| compound | space group | case | theory | remark | result |
|---|---|---|---|---|---|
| Nb4MoGe3 | No. 140 | (101) surface plane, thickness t = 11.3 Å | HISS | - | workfunction 4.1 eV |
| TaRhNi2 | No. 38 | neutral vacant nickel site (site 1 of 3), 32-atom simulation cell | r²SCAN | - | average nearest-neighbor outward relaxation at the defect site -0.008 Å; max. displacement of host atoms 0.085 Å |
| MoAl4 | No. 8 | bismuth dopant on a molybdenum site (11-fold site), 1 out of 6 | LDA | - | electronic DOS in a window of about ±0.4 eV centered on the Fermi energy 0.330 states/eV per atom |
| LaInAl | No. 62 | - | SevenNet-0 (machine-learned potential) | - | Hill shear modulus 11.97 GPa; E_VRH 33.48 GPa; Poisson's ratio (Voigt–Reuss–Hill average) 0.398 |
| Tl2MnSiSe4 | No. 121 | (100) surface plane, thickness t = 11.9 Å | HSE06 | not the ground state | valence band maximum below the vacuum level 6.0 eV |
| Pt7AlGe2 | I4/mmm | Sn substituting for Ge, 1 in 6 | GGA-PBEsol | - | electronic DOS in a window of about ±0.4 eV centered on the Fermi energy 0.418 states/eV per atom |
| ScAl3N4 | P3m1 | Si substituting for Al (site 4 of 6), 1 in 18 | r²SCAN | - | lattice constant a 3.178 Å; length of lattice vector c 20.72 Å; average distance from the dopant site to its 4 nearest neighbors 1.789 Å; relative variation of the volume per atom -0.366 % |
| RbBeCl3 | Cmc21 | neutral Be vacancy, 30-atom cell, from the pure elements | GGA-PBEsol | - | formation energy E_f 5.0 eV |